{"formula": "cubic SiC", "sg": "F-43m", "case": "interstitial fluorine at the 90° Shockley partial with an silicon core, Burgers vector 1/6⟨112⟩, line along ⟨110⟩, glide plane (111), core structure: glide set, with the double-period reconstruction, one defect per 12.3 Å of line", "xc": "r²SCAN", "remark": "not checked against measurements", "charge transition level ε(+1/-1) at the dislocation core, relative to the bulk VBM [eV]": 1.66, "+1/-1 charge-state transition energy in the bulk crystal, away from the dislocation, referenced to the bulk valence band edge [eV]": 0.71}
{"formula": "diamond cubic Si", "sg": "Fd-3m", "case": "Au on Si's site next to interstitial H, in its lowest form at each charge", "xc": "HSE", "trace of the relaxation volume tensor for q = -1, E_F at the VBM [Å³]": 5.0, "relaxation volume for q = -1, E_F at the CBM [Å³]": 7.8, "min. slope of formation energy vs. (001) biaxial tensile strain across orientational variants of the defect, q = -1, E_F = VBM [meV/%]": -65, "max. slope of formation energy vs. (001) biaxial tensile strain across orientational variants of the defect, q = -1, E_F = VBM [meV/%]": -25, "minimum ∂E_form/∂ε over orientations, uniaxial tension along [110] with lateral relaxation, charge state -1, Fermi level at E_v [meV/%]": -79, "maximum strain derivative of the defect formation energy over orientations, uniaxial tension along [110], charge state -1, Fermi level at the VBM [meV/%]": 19}
{"formula": "the reaction CH3CH2I* → C2H5* + I* on Mo(110) precovered with 5.3 Br per nm²", "case": "1.12 nm² cell", "xc": "harmonic transition-state theory on rev-vdW-DF2", "remark": "this method missed its lab check on clean surfaces' barriers; the layer rearranges into a higher form than its reference, and a lower one may exist", "200 °C forward rate constant, log10(k/s⁻¹)": 8.7, "300 °C forward rate constant, log10(k/s⁻¹)": 9.5, "400 °C forward rate constant, log10(k/s⁻¹)": 10.0, "log10 of the backward rate constant in site⁻¹ s⁻¹ at 300 °C and unit coverages": -1.1}
{"formula": "baddeleyite-type HfO2", "case": "niobium substituting for hafnium neighboring a vacancy on the oxygen sublattice (Nb_Hf–V_O), charge -2, spin 1/2, on the O site with 4 Hf at a mean 2.20 Å, about C1 symmetry, nucleus: O with 2 Hf at 2.01 to 2.02 Å and 1 Nb at 2.08 Å, 2.08 Å from the atom with the most spin", "xc": "HSE", "¹⁷O A-tensor eigenvalue of smallest magnitude [MHz]": 2.26, "principal component of A(¹⁷O) with the second-largest magnitude [MHz]": 4.40, "principal component of A(¹⁷O) with the largest absolute value [MHz]": -13.2, "core-polarization contribution to the ¹⁷O isotropic hyperfine coupling constant [MHz]": 2.76}
{"formula": "clean Ir(111)", "case": "N atom (bonded to 2 C and Hf, and to Ir of the surface; one of 2 alike) of intact adsorbed Hf(NEtMe)4, adsorption density 0.63 nm⁻²", "xc": "r2SCAN on r2SCAN+rVV10 geometries", "ground-state QTAIM charge of N [e]": -1.13, "QTAIM charge of N in the presence of the core hole, including the hole's charge [e]": -1.15, "adsorbate Bader electron gain in the core-hole state (overstates charge transfer)": 0.67}
{"formula": "amorphous Ga-Zn oxide (Ga:Zn = 1:1)", "case": "O atom (bonded to 1 Ga and 2 Zn; to 1 Ga and 3 Zn without the defect; 1.96 Å from the defect) at interstitial H (charge +1; as a hydroxyl; nearest metals Ga at 2.4 Å, Ga at 2.5 Å, Ga at 2.6 Å, Zn at 2.9 Å and Zn at 3.1 Å)", "xc": "HSE06 on r2SCAN geometries", "remark": "such values missed their lab check; a learned potential made the glass; includes a lasting rearrangement of the glass", "C_Q (e²qQ/h) of ¹⁷O [MHz]": -4.57}
{"formula": "RuAl", "sg": "Pm-3m", "case": "randomly placed Rh atoms on Ru sites, 25.0 per 100 lattice sites, or 50% of the Ru sites", "xc": "GGA-PBEsol", "smallest nearest-neighbour separation between rhodium atoms [angstrom]": 2.93, "d_min(Rh–Ru) [angstrom]": 2.94, "d_min(Rh–Al) [angstrom]": 2.55, "smallest nearest-neighbour separation between ruthenium atoms [angstrom]": 2.96, "d_min(Ru–Al) [angstrom]": 2.53, "smallest nearest-neighbour separation between aluminum atoms [angstrom]": 2.87}
{"formula": "amorphous In-Ga oxide (In:Ga = 1:5)", "case": "Ga atom (bonded to 5 O at 1.85 to 2.09 Å), defect-free, quenched sample 3", "xc": "r²SCAN", "remark": "such values missed their lab check; a learned potential made the glass", "⁷¹Ga quadrupole coupling constant (C_Q) [MHz]": 14.7, "quadrupolar asymmetry": 0.31}
{"formula": "N at the coincidence interface of Mo(110) with Ti(0001)", "case": "one solute atom per 1.05 nm², matched at 15:14 surface cells, rotated by 0.4°, Ti strained by 1.4% and -0.6%", "xc": "GGA-PBEsol", "remark": "the same calculation in r2SCAN missed its lab check; an idealized interface, with no sites tried inside the Ti; the partner has distorted", "Rice-Wang embrittlement energy per solute atom, signed negative for embrittlers and positive for cohesion enhancers, solute ending up on the Ti fracture surface [eV]": 0.20}
{"formula": "P in place of one Si atom 2.1 Å below the Sc-terminated ScSi(010) surface", "case": "axes c < a < b", "xc": "rev-vdW-DF2", "remark": "run without spin, though it may be magnetic", "height of P relative to the top atomic plane of the clean surface [angstrom]": -2.20, "shift of P from its lattice site [angstrom]": 0.13, "distance between P and the closest Sc atom [angstrom]": 2.63, "distance between P and the closest Si atom [angstrom]": 2.64, "Bader charge of the phosphorus atom [e]": -1.64, "greatest distance moved by a host atom [angstrom]": 0.08}
{"formula": "bixbyite In2O3", "sg": "Ia-3", "case": "N on O's site next to Si on In's site, in its lowest form at each charge", "xc": "r²SCAN", "remark": "not checked against measurements", "lowest diagonal component of the elastic dipole tensor in its principal axes, for charge state +4 and a Fermi level at the valence band edge (positive if it swells the crystal) [eV]": 5.0, "elastic dipole tensor, middle principal component, q = +4, E_F at VBM, positive if the defect expands the lattice [eV]": 9.8, "largest principal value of the elastic dipole tensor in charge state +4 with the Fermi level at the VBM (positive for lattice expansion) [eV]": 18.4}
{"formula": "a-In–Ga–Zn–O with cation ratio In:Ga:Zn = 1:4:1", "case": "O atom (bonded to 2 In and 2 Ga; to 1 In and 2 Ga without the defect; 3.08 Å from the defect) at interstitial H (charge +1; as a hydroxyl; nearest metals Ga at 2.4 Å, In at 2.8 Å, Ga at 2.8 Å, Ga at 3.0 Å and In at 3.1 Å)", "xc": "HSE06 on r2SCAN geometries", "remark": "such values missed their lab check; a learned potential made the glass", "C_Q (e²qQ/h) of ¹⁷O [MHz]": 2.50}
{"formula": "the transition state of the gas-phase protolysis SiHCl3 + PH3 → PH2SiCl3 + H2", "case": "singlet path", "xc": "ωB97X-D3(BJ)", "length of the breaking Si–H bond [angstrom]": 1.78, "Mayer bond order of the scissile silicon–hydrogen bond": 0.46, "length of the breaking H–P bond [angstrom]": 1.56, "Mayer bond order of the scissile hydrogen–phosphorus bond": 0.65, "forming Si–P bond length [angstrom]": 2.27, "Mayer bond order of the incipient Si···P bond": 0.96}
{"formula": "α-Al2O3", "sg": "R-3c", "case": "niobium substituting for aluminum (Nb_Al), spin state with total moment 1 μB for defect charge +1 and 2 μB for defect charge 0", "xc": "r²SCAN", "generalised configuration coordinate offset ΔQ between the +1 and 0 charge states [amu^½ Å]": 1.18, "largest shift in atomic position between the relaxed +1 and 0 charge states [angstrom]": 0.10}
{"formula": "isolated Co adatom at a close-packed step edge of Ag(100)", "xc": "r2SCAN+rVV10", "nearest-neighbour distance to Ag at the foot of the step [angstrom]": 2.58, "Bader charge at the step's foot [e]": 0.23, "Hirshfeld local magnetic moment magnitude at the bottom of the step [μ_B]": 2.13}
{"formula": "amorphous In-Zn oxide (In:Zn = 2:1)", "case": "In atom (neighbours O at 2.16, 2.23, 2.23, 2.27 and 2.31 Å; H at 1.86 Å; nearest metal Zn at 3.19 Å; 1.86 Å from the defect) at an O vacancy holding two H (charge +2; as one H on metal and a hydroxyl; the missing O was bonded to 2 In and 2 Zn; nearest metals Zn at 2.2 Å, In at 2.2 Å, Zn at 2.3 Å, In at 2.6 Å and In at 2.9 Å)", "xc": "LAK ΔSCF on r2SCAN geometries", "remark": "not checked against measurements; a learned potential made the glass; includes a lasting rearrangement of the glass; without the cell's charged background, about 0.2 eV higher per unit of positive charge", "XPS chemical shift ΔE_b of the In 3d level relative to its mean in the defect-free film [eV]": -0.16}
{"formula": "partially F-terminated AlN(0001) (three F to every four top Al atoms)", "case": "C atom (bonded to 3 H and N; C-N 1.45 Å; one of 6 alike) of intact adsorbed Hf(NMe2)4, adsorption density 1.00 nm⁻²", "xc": "r2SCAN on r2SCAN+rVV10 geometries", "remark": "the slab has an unscreened polarization field; partly dissociated, with a bond stretched by over 18%; a bond of the surface opens", "ground-state QTAIM charge of C [e]": 0.35, "QTAIM charge of C in the presence of the core hole, including the hole's charge [e]": -0.76, "adsorbate Bader electron gain in the core-hole state (overstates charge transfer)": 0.13, "difference between the highest and lowest initial-state C 1s shifts of like atoms [eV]": 0.52}
{"formula": "gas-phase dissociative ionization e⁻ + Ga(NMe2) → Ga + NMe2⁺ (rearranged) + 2 e⁻", "xc": "B2GP-PLYP-D3(BJ)//ωB97X-D3(BJ)", "remark": "not checked against measurements", "thermodynamic threshold (T = 0 K) [eV]": 8.93}
{"formula": "CH3C(CH2)CH3 adsorbed on Hf/N-terminated HfN(100)", "xc": "detailed balance with unit sticking on optB88-vdW//rev-vdW-DF2", "remark": "the same calculation in rev-vdW-DF2 missed its lab check on binding energies", "log10 of the desorption rate constant in s⁻¹ at 200 °C": 5.1, "log10 of the desorption rate constant in s⁻¹ at 300 °C": 7.2, "log10 of the desorption rate constant in s⁻¹ at 400 °C": 8.6}
{"formula": "the aqueous cleavage of the Si-O bond of Si(OH)2-O in the ring Si(OH)2O(SiH2O)3 (a cluster model of SiO2) by HO2⁻ (keeping its O-O bond)", "case": "3 further explicit waters, etchant at 1 mol/L, associative path", "xc": "LC-ωPBE-D3(BJ)/SMD//B3LYP-D4", "remark": "this method missed its lab check", "Gibbs free energy barrier at 25 °C (largest rise from the reactants or any preceding minimum) [kJ/mol]": 62.7, "lg(k/s⁻¹) per bond from Eyring theory at 25 °C and c(etchant) = 1 mol/L": 1.8}
{"formula": "an O vacancy with added F near the interface of Hf0.5Zr0.5O2/SiO2 on Si(001)", "case": "0.1 Å into the amorphous SiO2 from interface 2, the first interface of SiO2 with Hf0.5Zr0.5O2", "xc": "HISS", "remark": "one site in one model; not checked against measurements", "E_bind of F (isolated-atom reference, positive = stable against loss of the atom), same charge +1 with and without the atom [eV]": 7.11, "fluorine binding energy referenced to the free atom for a Fermi level at the silicon valence band edge (positive when bound) [eV]": 6.05, "E_b vs. free F atom (E_F at Si midgap, positive if bound) [eV]": 6.75, "binding energy referenced to a single F atom in vacuum (n-type limit with E_F at the Si CBM, positive for exothermic binding) [eV]": 7.02}
{"formula": "a free-standing (100) film of 6 cation layers cut from polar orthorhombic (Pca21) Hf0.5Zr0.5O2", "case": "polar axis c, Hf and Zr in alternate planes, 1×2 cell, bare, doped with 1 Ca for Hf and 1 O vacancy per 51 Å² cell, dopants in the middle layers", "xc": "r2SCAN+rVV10", "remark": "not checked against measurements; the doped film is only metastable", "mean bond-vector displacement upon doping in cation plane 1, counted from the undoped film's higher-vacuum-level face [angstrom]": 0.31, "mean bond-vector displacement upon doping in cation plane 2, counted from the undoped film's higher-vacuum-level face [angstrom]": 0.37, "mean bond-vector displacement upon doping in cation plane 3, counted from the undoped film's higher-vacuum-level face [angstrom]": 0.35, "mean bond-vector displacement upon doping in cation plane 4, counted from the undoped film's higher-vacuum-level face [angstrom]": 0.10, "mean bond-vector displacement upon doping in cation plane 5, counted from the undoped film's higher-vacuum-level face [angstrom]": 0.04, "mean bond-vector displacement upon doping in cation plane 6, counted from the undoped film's higher-vacuum-level face [angstrom]": 0.02}
{"formula": "the reaction Cu(hfac)(vtms)(g) + 1/2 AlH3(N(CH3)3)(g) → Cu(s) + 1/2 AlH2(hfac)(g) + 1/2 Hhfac(g) + vtms(g) + 1/2 N(CH3)3(g)", "case": "Hhfac: hexafluoroacetylacetone (enol), hfac: hexafluoroacetylacetonate, vtms: vinyltrimethylsilane, SiC5H12", "xc": "ωB97M(2) with measured sublimation enthalpies", "remark": "the same calculation in ωB97M-V missed its lab check", "enthalpy of reaction at 298 K [eV]": -0.11}
{"formula": "H2PO4⁻-induced splitting of the Si–N bond of the water-solvated silicon nitride cluster Si(NHSiH3)2(NH2)-NH2", "case": "microsolvated by 3 extra waters, 1 mol/L etchant, associative route", "xc": "ωB97M-V/SMD//B3LYP-D4", "remark": "this method missed its lab check", "ΔE(TS3, Si–N cleavage) relative to isolated reactants [kJ/mol]": -75.7, "E_elec(PC) rel. to isolated reactants [kJ/mol]": -118.9}
{"formula": "zinc-blende ZnS", "case": "fluorine substituting for sulfur (F_S)", "xc": "r2SCAN with HSE06 band edges", "remark": "this method missed its lab check", "most positive thermodynamically stable charge state [e]": 1, "lowest stable net charge [e]": -1}
{"formula": "a free-standing (110) film of 6 cation layers cut from tetragonal (P42/nmc) ZrO2", "case": "indexed on a 3.6 × 3.6 × 5.2 Å cell, with 1 × (3 O replaced by 2 N) on each face per 26 Å² cell", "xc": "PBEsol on r2SCAN+rVV10 geometries", "remark": "not checked against measurements; it may have no barrier to the lower form; only metastable", "magnitude of the vacuum-level step across the film [eV]": 0.01}
{"formula": "perovskite BaTiO3 with 1 Pb for Ba in 8 formula units", "case": "stress-free, space group R3m, pseudocubic axes a ≤ b ≤ c", "xc": "r2SCAN+rVV10", "remark": "not checked against measurements", "a [angstrom]": 3.998, "b lattice parameter [angstrom]": 3.998, "lattice constant c [angstrom]": 3.998, "V_cell/Z [Å³]": 63.93, "average bond angle at anions shared by neighboring octahedra [deg]": 171.8, "largest departure of a unit-cell angle from 90° [deg]": 0.2}
{"formula": "a-InZnO (In:Zn = 1:2)", "case": "In atom (bonded to 6 O at 2.08 to 2.31 Å), quenched sample no. 5, free of defects", "xc": "r²SCAN", "remark": "such values missed their lab check, which had only other elements; a learned potential made the glass", "quadrupole coupling constant C_Q of ¹¹⁵In [MHz]": 197, "quadrupolar asymmetry": 0.54}
{"formula": "the reaction Si3H8* → SiH3SiHSiH3* + H* on Co/Si-terminated CoSi(100) precovered with 4.3 PF3 per nm²", "case": "1.17 nm² cell", "xc": "harmonic transition-state theory on rev-vdW-DF2", "remark": "this method missed its lab check on clean surfaces' barriers; an adsorbate has partly split; further bonds break past the saddle", "log10 of the backward rate constant in site⁻¹ s⁻¹ at 300 °C and unit coverages": 4.1}
{"formula": "cubic CaF2", "sg": "Fm-3m", "case": "germanium diffusing interstitially, path: the lowest for long-range travel, charge 0", "xc": "r²SCAN", "remark": "not checked against measurements", "diffusion barrier at -1.5% volume change under isotropic (hydrostatic) strain [eV]": 0.867, "diffusion barrier at +1.5% volume change under isotropic (hydrostatic) strain [eV]": 0.887, "lowest migration barrier over all orientations under -2% biaxial strain in the (001) plane [eV]": 0.735, "lowest migration barrier over all orientations under +2% biaxial strain in the (001) plane [eV]": 0.721, "lowest migration barrier over all orientations with uniaxial stress along [110] giving -1% strain [eV]": 0.816, "lowest migration barrier over all orientations with uniaxial stress along [110] giving +1% strain [eV]": 0.788}
{"formula": "monoclinic BiSbTe3", "sg": "P2/m", "case": "vanadium substituting for bismuth, ordered alloy", "xc": "r2SCAN+rVV10", "shortest V–Te bond length, q = 0 [angstrom]": 2.81, "magnitude of the V displacement from its lattice site for defect charge 0 [angstrom]": 0.22, "shortest V–Te bond length, q = -1 [angstrom]": 2.84, "magnitude of the V displacement from its lattice site for defect charge -1 [angstrom]": 0.23}
{"formula": "amorphous In-Ga-Zn oxide (In:Ga:Zn = 3:2:1)", "case": "O atom (bonded to 1 In, 1 Ga and 2 Zn; 2.73 Å from the defect) at an O vacancy with one H 2.9 Å away (charge -1; as H on metal; the missing O was bonded to 1 In, 1 Ga and 2 Zn; the metals nearest to the vacant site are Ga at 1.7 Å, In at 1.9 Å, Zn at 2.2 Å, Zn at 2.3 Å and In at 3.6 Å)", "xc": "HSE06 on r2SCAN geometries", "remark": "such values missed their lab check; a learned potential made the glass; it may ionize in a larger cell; metals trap two of the electrons, and in HSE06 such forms are almost never as stable as charge +1", "C_Q (e²qQ/h) of ¹⁷O [MHz]": -3.27}